DFT results

| crystal | case | method | remark | energy (enthalpy) relative to AbBcBbA BcCaCcB stacking [meV per unit cell] | interlayer spacing between the facing atomic planes [Å] |
|---|---|---|---|---|---|
| parallel bilayer of WSi2N4 in AbBcBbA AbBcBbA stacking | P$_⊥$ = 8 GPa, sites bottom → top, anions uppercase | rev-vdW-DF2 | not checked against measurements | 215.18 | 2.987 |